| crystal | space group | theory | scattering efficiency S of the strongest band at Raman shifts from 1800 to 2800 cm⁻¹ [10⁻⁹ per cm and steradian] |
|---|---|---|---|
| cubic CsRu(CN)3 | I-43m, no. 217 | r²SCAN+rVV10 | 3016.7 |
| orthorhombic AgC4N3 | Ima2, no. 46 | r²SCAN+rVV10 | 729.3 |